r2SCAN meta-GGA gives Th3B2C3 in P2/m (+1% uniaxial strain along [001]) an electronic density of states near the Fermi level (within about 0.2 eV) of 0.310 states/eV per atom, an energy difference ΔE with respect to the unstrained lattice of 1.667 meV/atom and a uniaxial stress (+ tensile, − compressive) of 3.249 GPa.